La2In3Sn3 (P4mm, tetragonal) by r2SCAN => mean interband contribution to Im ε between 800 and 2500 nm 61.8, average 700–1350 nm optical absorption per particle volume for a small spherical nanoparticle in water 2.94 μm² per μm³, average 400–700 nm optical absorption per particle volume for a small spherical nanoparticle in water 14.7 μm² per μm³
magnesium tetraboride (Pnma, orthorhombic) by r2SCAN+rVV10 with the gap of HSE06, with independent particles => extinction coefficient k of the film at 365 nm 0.81, film refractive index at 365 nm 3.55
molybdenum sesquioxide (R-3c, rhombohedral), temperature: 300 by HSE06 => relative weight of the four-phonon channel in the scattering of phonons that carry heat, from HSE06-based Boltzmann transport at 300 K 19.4 %, phonon mean free path at 50% cumulative lattice thermal conductivity at 300 K (BTE, HSE06) 15.2 nm
HfTiAl (21-30) (P63/mmc, hexagonal) by r2SCAN => vacuum work function 4.07 eV
NdCu3S3 (R-3) by HSE06 => ΔHf -1.04 eV per atom
Tb7Cu3Te12 (0001) (P1, triclinic) by r2SCAN => γ_surf 0.16 J m⁻²
Sc2Ir3Ga9 (Cmcm, orthorhombic) by r2SCAN => modulus of elasticity in shear 72 GPa, Young's modulus 186 GPa
SrMgCl4 (I41/a, tetragonal) by Boltzmann equation in r2SCAN => off-diagonal share of κ_lat at 300 K with the r2SCAN meta-GGA 21.9 %, max-to-min anisotropy ratio of the phonon thermal conductivity at 300 K from r²SCAN BTE calculations 1.11, smallest principal value of the lattice thermal conductivity tensor at 300 K from the Boltzmann transport equation with r²SCAN 1.12 W m-1 K-1, r2SCAN average phonon linewidth-to-frequency ratio at 300 K 4.2 %, directionally averaged lattice thermal conductivity κL at 300 K from the r2SCAN phonon BTE 1.21 W m-1 K-1